Computed values

When the nitrogen-hafnium pair (N_i–Hf_Al) in aluminum nitride (AlN) (in its lowest form at each charge) is calculated with DD-r²SCAN (remark: not checked against measurements), the ε(0/2-) − Ev is 4.91 eV, the dε(0/-2)/dP, referenced to the VBM is 1 meV/GPa and the rate of change with pressure of EC − ET for the (0/-2) level is 43 meV/GPa.